{"formula": "BeZnI3Br", "sg": "#1", "xc": "TASK", "remark": "doubtful", "direction-averaged hole mass mh (harmonic mean) [m₀]": 1.835}
{"formula": "RbKBr2", "sg": "R-3m", "xc": "HSE06 hybrid DFT", "ΔHf [eV atom⁻¹]": -1.9}
{"formula": "MoPt2-type VNi2", "case": "(001)-plane biaxial strain: -1.6%", "xc": "PET-OMAD-S (machine-learned potential)", "min. optical phonon freq. at Γ (imag. as negative) [cm^-1]": 199.1}
{"formula": "YAl3N4", "sg": "#160", "xc": "DFT (PBEsol)", "remark": "without LO-TO splitting", "maximum zone-center phonon frequency (no LO-TO splitting) [cm^-1]": 808}